When the reaction Ti(CH3C(CH3)O)* → Ti* + CH3C(CH3)O* on Si/Ti-terminated C54-TiSi2(131) (axes a < b < c) is calculated with harmonic transition-state theory on r2SCAN+rVV10//rev-vdW-DF2 (remark: the same calculation in rev-vdW-DF2 missed its lab check on barriers), the log10(kf/s⁻¹) at 200 °C is -3.6, the log10(kf/s⁻¹) at 300 °C is -0.8, the log10(kf/s⁻¹) at 400 °C is 1.2 and the log10(k_rev/s⁻¹) at 300 °C, per site at unit coverages is 7.0. When gaseous Te(iPr)2 (name: diisopropyltellurium) is calculated with binary-encounter-Bethe (BEB) theory on G0W0 levels//ωB97X-D3(BJ) (remark: not checked against measurements), the total EI cross section (50 eV) is 23.5 Å², the total EI cross section (70 eV) is 24.0 Å², the total EI cross section (100 eV) is 22.8 Å², the total EI cross section (200 eV) is 17.4 Å², the total EI cross section (500 eV) is 9.88 Å² and the total EI cross section (1000 eV) is 5.91 Å². We ran rev-vdW-DF2 with spin-orbit coupling on a 5-layer stack of H-MoTe2 in AbA CaC AbA BcB CaC stacking (sites lettered from the bottom, anions in capitals) (remark: not checked against measurements) and found that its computed band gap Eg is 0.68 eV. When the reaction Rh(acac)(CO)2* → Rh(acac)(CO)* + CO* on Rh(111) precovered with 7.6 CO per nm² (1.57 nm² cell, acac: acetylacetonate) is calculated with RPBE//rev-vdW-DF2 (remark: the reactant is unbound in this method, so this means little), the ETS − EIS, with the adsorbed reactant as initial state is 0.51 eV. When an ordered monolayer of the phosphonic acid C7H9O3P (R-PO(OH)2 → RPO3H* + ½ H2, R = benzyl) on bare TiN(100) (3.2 molecules per nm², 2 per cell) is calculated with optB88-vdW on rev-vdW-DF2 geometries (remark: not checked against measurements; noisy by about 0.05 eV), the substrate work function before coating is 3.19 eV. We ran LDA on PBEsol geometries on a random distribution of B on the Al sublattice of AlNi in Pm-3m, No. 221 (6.1 defects per 100 lattice sites, i.e. 12% of the Al sublattice) (remark: many defects may have changed form on relaxing) and found that its DOS at EF is 0.37 states/(eV atom). When an O atom (bonded to 3 Al at 1.79 to 1.97 Å; 2.6 Å from the defect's centre; 3.8 Å into the amorphous Al2O3 from the electrode's outer plane) at F on O's site (2.1 Å into the amorphous Al2O3 from the electrode's outer plane) in a stack of TaN(001)/a-Al2O3/TaN(001) (+4.8 O/nm²) is calculated with LAK ΔSCF on r2SCAN geometries (remark: atoms' shifts narrowly missed their lab check; one small model of the interface; the stack has a lower, rebuilt form; the oxide's binding energies are probably too high), the Fermi-level-referenced O 1s binding energy (calibrated with one measured line) is 532.06 eV. When a B_i center in Zn3MgSe4 in P-43m, No. 215 (alloy with ordered site occupancies) is calculated with G0W0 from r2SCAN + r2SCAN relaxation energies (remark: a lower state may be missing; an unsure finite-size correction; the host's gap may be too narrow; not converged with the cell's size; not checked against measurements), the transition level (3+/+) above Ev is 1.19 eV. When the reaction Al(C2H5)(hfac)* → Al(hfac)* + C2H5* on Al/Cu-terminated η2-CuAl(001) (axes b < c < a) (hfac: hexafluoroacetylacetonate) is calculated with r2SCAN+rVV10//rev-vdW-DF2 (remark: the same calculation in rev-vdW-DF2 missed its lab check), the ETS − EIS, with the adsorbed reactant as initial state is 1.67 eV. When (O2)_i in a-GaZnO (Ga:Zn = 2:1) (mean across sites adjacent to voids) is calculated with HISS (remark: a learned potential made the glass; not checked against measurements; it may sooner change its charge at most sites; a lower hop is often missed; one hop doesn't show how mobile it is), the lowest single-jump migration energy Em of O2 (charge 0) is 1.61 eV. We ran rev-vdW-DF2 on interstitially dissolved O in the subsurface region of RuAl(110) terminated by Al and Ru (1.3 O/nm², most stable site at depth ≤ 2.15 Å) and found that its vertical offset of O above the highest atoms of the clean substrate is -0.87 Å, its minimum O–Al interatomic distance is 1.84 Å, its minimum O–Ru interatomic distance is 2.19 Å and its Bader charge on O is -1.42 e. When a Cu_Zn-V_O pair in wurtzite ZnO in P6_3mc, No. 186 (charge 0, spin 1/2, about Cs symmetry, nucleus: O with 1 Cu at 1.91 Å and 3 Zn at 2.00 Å, 1.91 Å from the atom with the most spin) is calculated with HSE06 (remark: this charge is never the stable one), the PAW-sphere p spin population of the atom is 0.092 electrons. We ran HSE06 ΔSCF on r2SCAN geometries on an O atom (neighbours In at 2.16 Å (which has 5 O), In at 2.17 Å (5 O), In at 2.21 Å (5 O), In at 2.22 Å (6 O)) in non-crystalline In2O3 (quenched structure 6, no defects) (remark: not checked against measurements; a learned potential made the glass) and found that its ΔEB(O 1s) with respect to the pristine-film O average is 0.69 eV. We ran HSE06 on a Si_C-Ti_Si pair in 4H-SiC (4H polytype, charge +1, spin 1/2, on the quasi-cubic site of C and the quasi-cubic site of Si, about C3v symmetry, nucleus: Ti with 4 C at 1.97 to 2.16 Å and 4 Si at 2.49 to 2.57 Å, part of the defect, 2.49 Å from the atom with the most spin) (remark: transition-metal guests' couplings missed their lab check; much of the isotropic part may be the PAW potential's error; the orbital term is left out, and may be large) and found that its isotropic hyperfine parameter a for ⁴⁷Ti is 5.09 MHz. When diffusion of Cl along the Σ11 (113)[1-10] symmetric tilt GB in fcc Ag is calculated with PBEsol (remark: the same calculation in r2SCAN missed its lab check), the segregation energy referenced to the solute's lowest-energy site in bulk Ag (negative values favor segregation) is -0.24 eV. We ran r²SCAN on an O atom (bonded to 1 In and 2 Ga at 1.89 to 2.20 Å) in indium gallium oxide (amorphous, 1 In per 2 Ga) (quenched structure 3, no defects) (remark: such values missed their lab check; a learned potential made the glass) and found that its C_Q(¹⁷O) is 4.61 MHz and its EFG asymmetry parameter η is 0.49. We ran HSE06-D3(BJ)//r2SCAN+rVV10 on the reaction Si-H* + MgCp2 → Si-C5H5* + MgH(C5H5) (ligand's swap with surface hydrogen) on Si(100)-(2×1), with one H on each dimer atom (1.18 nm² cell) (remark: not checked against measurements) and found that its reactant adsorption energy (negative if bound) is -0.61 eV, its net energy change from isolated reactants to isolated products is 1.05 eV, its ΔE (separated reactants → adsorbed products, before desorption) is 0.69 eV and its desorption energy of the gas-phase product is 0.36 eV. When a silicon dangling bond back-bonded to three silicon atoms near the interface of SiO2 with Si(001) (model #3) (0.8 Å into the Si from interface 2, total charge 0, reaction: Si• + HF → Si-F + H) is calculated with HISS (remark: one path at one site in one model; the released atom ends up bonded, not free; not checked against measurements), the energy of the reaction-path starting point relative to the neutral dangling bond and HF at infinite separation is 0.00 eV and the ETS relative to neutral DB + HF(g) is 1.27 eV. We ran r2SCAN on r2SCAN+rVV10 geometries on the reaction Si-Si + H2 → Si-H + H-Si of one molecule with one Si-Si bond in SiOₓ glass (x = 1.5, simulated as Si44O66) (on average for 2 bonds taken as representative) (remark: barely checked against measurements; the glass is a bond-switching model; probably about 0.2 eV too low, to judge by coupled cluster on molecules) and found that its reaction barrier measured from the free molecule and the empty glass is 2.32 eV and its E_act with respect to the molecule's most favorable state next to the bond is 2.13 eV. We ran HSE06+D3(BJ) on an O vacancy with 2 La in place of 2 Hf beside it near the interface of amorphous HfO2 on monolayer WSe2 (a-HfO2 side of interface 1, d = 2.0 Å) (remark: one site in one model) and found that its net spin magnetic moment in charge state 0 is 0.00 Bohr magnetons. When a Ti_Ta center in AlTa2C in P6_3/mmc, No. 194 is calculated with PBEsol on r2SCAN geometries (remark: not checked against measurements), the dissolution energy of Ti with elemental bulk Ti and Ta as reference states is -0.67 eV. We ran r2SCAN+rVV10 on the reaction Ga-O + HF → Ga-F + H-O of one molecule with one Ga-O bond in glassy Ga2O3 (transition-state structure, one representative bond of initial length 1.84 Å between the attacked Ga (bound to 5 O) and the departing O (bound to 3 Ga, at 99° and 129° to the bond)) (remark: a learned potential made the glass; other bonds change too; the attacked bond doesn't fully break) and found that its net atomic charge on the attacked Ga (Bader) is 1.96 e, its Bader charge on the leaving O atom is -1.30 e, its Bader charge of the fluorine from the molecule is -0.79 e and its atoms-in-molecules (AIM) net charge of the transferred hydrogen is 0.64 e. When an In atom (bonded to 5 O; 2.84 Å from the defect) at an O vacancy (charge 0; the missing O was bonded to 4 In; nearest metals In at 1.8 Å, In at 2.1 Å, In at 2.2 Å, In at 2.8 Å and In at 3.5 Å) in non-crystalline In–Ga–Zn oxide with [In]:[Ga]:[Zn] = 4:1:1 is calculated with LAK on r2SCAN geometries (remark: such values missed their lab check, which had only other elements; a learned potential made the glass; includes a lasting rearrangement of the glass), the C_Q(¹¹⁵In) is -202 MHz. We ran transition-state theory with Eckart tunneling on PBE0-D3(BJ)//ωB97X-D3(BJ) on the gas-phase ligand exchange SiH(OCH3)3 + AlH3 → SiH2(OCH3)2 + AlH2(CH3O) (remark: not checked against measurements; overstated, as the saddle lies below the reactants) and found that its decadic logarithm of the reaction rate constant in cm³ per molecule per second at 100 °C in the high-pressure limit is -9.4, its decadic logarithm of the reaction rate constant in cm³ per molecule per second at 200 °C in the high-pressure limit is -9.9, its decadic logarithm of the reaction rate constant in cm³ per molecule per second at 300 °C in the high-pressure limit is -10.5 and its decadic logarithm of the reaction rate constant in cm³ per molecule per second at 400 °C in the high-pressure limit is -11.0. We ran r2SCAN ΔSCF on r2SCAN+rVV10 geometries on a surface Ti atom (bonded to 5 O, and to O of the adsorbate; 1.5 Å below the adsorbate-free surface's top heavy atom) beside intact adsorbed EtCOOH on hydroxylated anatase TiO2(001) surface (4.7 terminal OH/nm²) (adsorbate coverage of 0.78 per nm²) (remark: the real surface's full reconstruction is left out; less sure for a transition metal in a compound) and found that its Ti 2p3/2 relative binding energy (substrate line set to zero) is 0.19 eV, its Ti 2p3/2 XPS shift due to initial-state effects, measured from the substrate's own peak is 0.12 eV and its core-hole screening contribution to the Ti 2p3/2 BE shift relative to the substrate signal is 0.07 eV. We ran RPBE on r2SCAN geometries on Pt impurity in IrO2 in P4_2/mnm, No. 136 (rich limits from the elemental reference phases or the onset of spontaneous vacancy formation, neglecting secondary compound phases) (remark: the same calculation in r2SCAN missed its lab check; this route is in doubt) and found that its equilibrium Ea for Ir-vacancy-assisted diffusion from the ground-state site, Ir-rich is 6.20 eV and its equilibrium Ea for Ir-vacancy-assisted diffusion from the ground-state site, O-rich is 4.37 eV. We ran ωB97M-V/SMD//B3LYP-D4 on the third intermediate in the aqueous cleavage of the Si-N bond of Si(NH2)2(OH)-NH2 (a cluster model of silicon nitride) by HF with HCl (3 further explicit waters, etchant at 1 mol/L, its parts already together, associative path; at this point: adduct) and found that its WBI of the Si–N bond to the leaving group is 0.56, its q_IAO(central Si) is 1.83 e and its intrinsic atomic orbital (IAO) charge of the departing nitrogen is -0.83 e. When polar orthorhombic (Pca21) HfO2 with Ba on 6.25% of the cation sites and compensating vacancies on 3.12% of the O sites ((001) film at 0% biaxial strain, one quasi-random Hf30Ba2O62 cell, uniform polarization reversal with oxygen crossing the cation planes, through Pbcm) is calculated with r²SCAN (remark: not checked against measurements), the activation barrier for ferroelectric switching is 150.1 meV per formula unit, the energy of the switched state relative to the initial state, with the dopant sites unchanged is 0.0 meV per formula unit and the switched charge density along c divided by two (Ps) is 62.9 μC/cm². When Br on O's site in ZnInGaO4 in R3m (ordered model, (1 Ga + 3 Zn)-coordinated O site, charge +1, no free-carrier scattering, averaged over directions) is calculated with PBEsol (partly with r2SCAN force constants) + T-matrix and Boltzmann transport (remark: the same calculation in r2SCAN missed its lab check on dopants that give free carriers; the defect's scattering is probably a little low; the real, disordered material conducts heat much less well), the lattice thermal conductivity at 300 K for a defect concentration of 1 × 10¹⁷ cm⁻³ is 22.7 W/m·K, the kL (300 K, defect conc. 1e18 cm⁻³) is 22.6 W/m·K, the κL at 300 K with 1 × 10¹⁹ defects/cm³ is 21.6 W/m·K, the lattice contribution to the thermal conductivity at 300 K with 1 × 10²⁰ defects per cm³ is 17.5 W/m·K and the lattice part of the thermal conductivity at 300 K with 1 × 10²¹ defects per cm³ is 10.8 W/m·K. We ran harmonic transition-state theory on r2SCAN+rVV10//rev-vdW-DF2 on the reaction Mo(CO)6* → Mo(CO)5* + CO* on Si-terminated tetragonal MoSi2(112) precovered with 4.8 H per nm² (supercell area of 1.65 nm²) (remark: the same calculation in rev-vdW-DF2 missed its lab check on clean surfaces' barriers; may be too fast, as any rise to the separated fragments isn't counted) and found that its log10(kf/s⁻¹) at 200 °C is 3.3, its log10(kf/s⁻¹) at 300 °C is 4.6 and its log10(kf/s⁻¹) at 400 °C is 5.6. We ran HSE06 on r2SCAN geometries on hexagonal InN (P63mc) with Si substituting for 6.25% of the In atoms (2.0×10²¹ cm⁻³) (periodically repeated neutral dopants, lattice constants fixed at the undoped r2SCAN values, no SOC) (remark: this method missed its lab check) and found that its optical band gap widening of the undoped host with the same number of electrons in the rigid-band model is 2.386 eV, its Drude effective mass of the dopant-free host with as many conduction electrons, modelled with rigid bands is 0.522 m_e and its unscreened free-carrier plasma energy from rigid filling of the undoped host's conduction bands to the same electron concentration is 2.30 eV. We ran PBEsol on a single Ta adatom on monolayer h-BN under 1.5% of biaxial tension (remark: the same calculation in r2SCAN+rVV10 missed its lab check on barriers; functionals disagree on its spin) and found that its adatom migration barrier for hopping in the most favorable direction is 0.339 eV.